Computed values

HfZr3Pb2As2 [P-6m2]; HSE06 (remark: doubtful: it includes the strain energy of another functional's geometry); energy relative to the P3m1 order -0.046 meV/atom
Mg2HgCdSe4 [P3]; MS0 (remark: doubtful: it includes the strain energy of another functional's geometry); energy relative to the P3m1 order 0.315 meV/atom
HfNbMo2N4 [P-3m1], P-3m1 order with 0% unlike pairs; AM05 (remark: doubtful: it includes the strain energy of another functional's geometry); energy relative to the P3m1 order -2.962 meV/atom
TiAlN2 [Pmma]; MACE-MPA-0 (machine-learned potential); energy relative to the P3m1 order 29.35 meV/atom
WSSe [P-6m2], P-6m2 ordering, 7% unlike pairs; r²SCAN+D3(BJ); energy relative to the P3m1 order 0.798 meV/atom
In4Sn4BiSb3 [Pm]; MS0 (remark: doubtful: it includes the strain energy of another functional's geometry); energy relative to the P3m1 order 0.419 meV/atom
Ti3VC2P2 [P-6m2], P-6m2 ordering, 20% unlike pairs; HSE06 (remark: doubtful: it includes the strain energy of another functional's geometry); energy relative to the P3m1 order -0.464 meV/atom
MoRuIrO6 [P-3m1], P-3m1 ordering, 0% unlike pairs; optPBE-vdW (remark: doubtful: it includes the strain energy of another functional's geometry); energy relative to the P3m1 order -0.580 meV/atom